Compound & System & Method & Remark & Typical O–O nearest-neighbor distance [Å] & Representative nearest-Ni distance for O atoms [Å] & Representative nearest-Al distance for O atoms [Å] & Typical Ni–Ni nearest-neighbor distance [Å] & Representative nearest-Al distance for Ni atoms [Å] & Typical Al–Al nearest-neighbor distance [Å] \\
\hline
amorphous Ni36Al54O10 & melt-quenched & DFT-PBEsol & its elements have begun to separate, so it may depend on the cell's size; a learned potential made the glass & 2.60 & 3.23 & 1.78 & 2.51 & 2.34 & 2.67 \\